DFT results

When Fe2CoPdB2 (space group Cm, monoclinic) is calculated with PBEsol, the mean distance from the Pd site to its 15 nearest neighbours is 2.539 Å.

When Ta2Si4C5 (space group R-3m, rhombohedral) (under an applied pressure of 1.5 GPa) is calculated with rVV10, the density of states within about 0.4 eV of the Fermi level is 0.182 states/eV per atom.

We ran GW (G₀W₀@PBE) on SnC3 (space group P-4m2, tetragonal) and found that its calculated smallest direct gap is 1.178 eV.

We ran LAK on Fe2TiO5 (space group Cmc21, orthorhombic) and found that its magnetic moment is 0.00 μB per atom.

When HfZr2GeO8 (space group I-4, tetragonal) (+1% equibiaxial strain in (001), other strain components zero) is calculated with PBEsol, the energy relative to the unstrained cell is 3.579 meV/atom and the mean in-plane stress, positive in tension is 5.615 GPa.

When ordered Mg0.5Cd0.25Zn0.25S (space group I-42m, tetragonal) (ε_biax = -1.2% in the (001) plane) is calculated with PET-MAD-S 1.6 (machine-learned potential), the volume is 22.3 Å³ per atom.

We ran PBE+U on Sr2La2Cr4O11 (space group Cmmm, orthorhombic) and found that its largest spin moment on one atom is 2.870 μB.

We ran PET-MAD-S 1.6 (machine-learned potential) on GaAlNAs (space group P3m1, trigonal) (ε_biax = -1.6% in the (0001) plane) and found that its energy relative to the unstrained cell is 4.827 meV/atom and its mean in-plane stress, positive in tension is -2.994 GPa.

We ran PBEsol on Ba2ZrSnO6 (space group P4/mmm, tetragonal) (+1% equibiaxial strain in (001), other strain components zero) and found that its lowest optical phonon at the zone centre (negative if imaginary) is 81.59 cm⁻¹.

When CsCl-type LaZn (space group Pm-3m) is calculated with PBE (remark: without LO-TO splitting), the highest zone-center phonon is 113 cm⁻¹.

We ran PBEsol on FeCoNi2 (space group Pmma, orthorhombic) (ε_biax = +1.6% in the (001) plane) and found that its lattice constant a is 4.998 Å, its lattice constant b is 3.531 Å, its lattice constant c is 4.888 Å, its density is 8.939 g/cm³, its mean distance to the nearest neighbour is 2.438 Å and its shortest distance from Co to its first shell of neighbours is 2.444 Å.

When NaYAsBr (space group P4/mmm, tetragonal) is calculated with optB88-vdW, the lowest optical phonon at the zone centre (negative if imaginary) is 64.12 cm⁻¹.

We ran r2SCAN on TaNb2VO10 (space group Pm, monoclinic) (+1% [010] uniaxial strain) and found that its lattice constant a is 3.947 Å, its lattice constant b is 3.808 Å, its lattice constant c is 12.61 Å, its density is 5.062 g/cm³, its mean distance to the nearest neighbour is 1.827 Å and its shortest distance from V to its first shell of neighbours is 1.600 Å.

When Sn3PtS7Se (space group R3m) (+1% uniaxial strain along [0001]) is calculated with PBEsol, the hole mass (harmonic mean over directions) is 0.886 m_e, the energy relative to the unstrained cell is 0.673 meV/atom and the uniaxial stress, positive in tension is 0.936 GPa.

We ran PBE+D3 on HgPSe2 (space group R-3m) (at 1.5 GPa) and found that its density of states within about 0.2 eV of the Fermi level is 0.479 states/eV per atom and its mean Fermi velocity is 7.007 10⁵ m/s.

When dhcp Au (-1.5% [0001] uniaxial strain) is calculated with RPBE, the mean Fermi velocity is 13.38 10⁵ m/s.

When ordered Al0.25Ga0.75As (space group Cm, monoclinic) is calculated with LDA, the mean distance from the As site to its 4 nearest neighbours is 2.434 Å.

When Ti3N2O3 (space group Cmc21, orthorhombic) (ε_biax = +0.8% in the (001) plane) is calculated with PBE, the longest distance from O to its first shell of neighbours is 2.210 Å and the strain normal to the (001) plane is -0.609 %.

We ran rev-vdW-DF2 on h-BN (space group P63/mmc, hexagonal) and found that its lowest optical phonon at the zone centre (negative if imaginary) is 36.07 cm⁻¹.

We ran MACE-MPA-0 (machine-learned potential) on CrMoN2 (space group P4/mmm, tetragonal) and found that its volume is 9.6 Å³ per atom.

When MoGaAs (space group I4mm, tetragonal) (ε_biax = +1.6% in the (110) plane) is calculated with r2SCAN, the density of states within about 0.2 eV of the Fermi level is 0.178 states/eV per atom and the mean Fermi velocity is 3.704 10⁵ m/s.

We ran SevenNet-l3i5 (machine-learned potential) on GaAl2B2N5 (space group R3m) (-2.4% uniaxial strain along [0001]) and found that its volume is 8.8 Å³ per atom.

When HfZrAlN3 (space group P3m1, trigonal) is calculated with SevenNet-l3i5 (machine-learned potential), the bulk modulus is 263 GPa.

When Sb2Si2O7 (space group Fd-3m, cubic) is calculated with r2SCAN, the formation energy is -1.97 eV per atom.